{"formula": "AsSb₃STe₅", "sg": "R3m", "xc": "DD-r2SCANH", "calculated smallest direct gap [eV]": 0.518}
{"formula": "Cu₂InScO₄", "sg": "C2/m", "case": "in the Cu₂InAlO₄ lattice", "xc": "HSE06 hybrid DFT", "calculated smallest direct gap [eV]": 3.146}
{"formula": "Cs2AlH5", "sg": "P4/mmm", "xc": "DSH", "calculated smallest direct gap [eV]": 5.215}
{"formula": "AuSiAs", "sg": "R3m", "case": "[112̄0] axis strained uniaxially by +3%", "xc": "HSE06 hybrid DFT", "calculated smallest direct gap [eV]": 1.883}